DFT results

wurtzite aluminium nitride, Be_Al defect, charge 0, spin 1/2, about C3v symmetry, nucleus: Al with 4 N at 1.89 to 1.90 Å, 2.83 Å from the atom with the most spin / r2SCAN on HSE06 geometries / ²⁷Al CQ: 1.58 MHz / ∫(ρ↑ − ρ↓) dV over the atom's Voronoi cell: -0.003 electrons
sapphire (aluminium oxide), (Cl_O + O_i) complex, charge 0, spin 1/2, about C1 symmetry, nucleus: Al with 7 O at 1.87 to 2.18 Å, 1.95 Å from the atom with the most spin / DD-PBE0 on HSE06 geometries (remark: this charge is never the stable one) / ²⁷Al CQ: 2.94 MHz / ∫(ρ↑ − ρ↓) dV over the atom's Voronoi cell: -0.009 electrons